* NbSeI (space group F-43m), (110) surface, 9.4 Å film: r²SCAN+SOC CBM depth below vacuum 4.9 eV
* Pb$_{2}$O$_{3}$ (space group P2$_{1}$/c), (001)-oriented surface, slab thickness = 3.6 Å: DFT-r2SCAN CBM depth below vacuum 4.4 eV
* Ga$_{2}$AlN$_{2}$P (space group Imm2), (100)-oriented surface, slab thickness = 10.2 Å: DFT (LDA) CBM depth below vacuum 4.1 eV
* Ga$_{2}$PAs, (110)-oriented slab, thickness of about 10 Å, with substitution of the outermost As by N: DFT-PBEsol (remark: doubtful: the cells may differ in a second way, such as a distortion that only some of them made, so their differences needn't come from the stated change) CBM depth below vacuum 4.5 eV
* InGa4As3Sb2 (space group R3m), (11-20) surface, 4.2 Å film: DFT-r2SCAN CBM depth below vacuum 3.7 eV
* Hf$_{2}$S$_{3}$Te (space group C2/m), nanosheet, 3 monolayers: HISS+SOC (remark: doubtful: this k-mesh is coarse for a metal) CBM depth below vacuum 4.9 eV
* InGaTe$_{3}$ (space group Cc), (010)-oriented surface, slab thickness = 19.2 Å: HSE12s CBM depth below vacuum 4.2 eV
* MgCdZn2Te4 (space group R3m), (11-20) surface, 4.4 Å film: r²SCAN+D3(BJ)-ATM CBM depth below vacuum 3.0 eV
* Mg$_{2}$HgZn$_{2}$Te$_{5}$ (space group Imm2), (100)-oriented surface, slab thickness = 4.4 Å: DFT-PBEsol CBM depth below vacuum 3.3 eV
* SiSbSe$_{3}$ (space group R$\bar{3}$), nanosheet, thickness 1 layer: r²SCAN+D3(BJ)-ATM+SOC CBM depth below vacuum 4.2 eV
* Sr3As2 (space group Immm), (010) surface, 11.9 Å film: DFT-r2SCAN CBM depth below vacuum 2.6 eV
* Mn$_{2}$CoO$_{6}$, nanosheet: DFT-r2SCAN CBM depth below vacuum 7.7 eV
* YScO$_{3}$ (space group R$\bar{3}$), (10$\bar{1}$1)-oriented surface, slab thickness = 18.2 Å: DFT-r2SCAN CBM depth below vacuum 1.2 eV
* TiS2I2, Cl substituting for S (site 1 of 2) in a sheet, 1 in 12: DFT-r2SCAN (remark: doubtful) CBM depth below vacuum 5.2 eV
* Ba2MgBi2 (space group Cmc21), (100) surface, 9.9 Å film: HSEsol CBM depth below vacuum 2.9 eV
* MgSO4 (space group I-4), (100) surface, 10.4 Å film: DFT-HSE06 CBM depth below vacuum 2.8 eV
* Cs$_{3}$H$_{2}$F (space group Immm), (001)-oriented surface, slab thickness = 13.0 Å: SCAN+rVV10 CBM depth below vacuum 0.5 eV
* Sr$_{2}$HgAsSb (space group Cmc2$_{1}$), (100)-oriented surface, slab thickness = 6.9 Å: TASK CBM depth below vacuum 1.9 eV
* PrAlH6 (space group R-3m), (11-20) surface, 9.4 Å film: DFT-PBEsol CBM depth below vacuum 4.1 eV
* La$_{3}$ScO$_{6}$ (space group Amm2), (010)-oriented surface, slab thickness = 9.3 Å: DFT-r2SCAN CBM depth below vacuum 1.5 eV
* Sn2InSbSe5 (space group Cmc21), sheet, 2 layers: DFT (LDA) CBM depth below vacuum 3.9 eV
* Mg$_{2}$Cr$_{2}$O$_{7}$ (space group C2/m), (110)-oriented surface, slab thickness = 14.8 Å: DFT-PBEsol CBM depth below vacuum 4.5 eV
* NaInSi$_{2}$O$_{6}$ clinopyroxene, (001)-oriented surface, slab thickness = 7.7 Å: DFT-r2SCAN CBM depth below vacuum 4.2 eV
* BaZn$_{2}$Bi$_{2}$ (space group P$\bar{3}$m1), (10$\bar{1}$1)-oriented surface, slab thickness = 3.6 Å: DFT-HSE06 CBM depth below vacuum 3.5 eV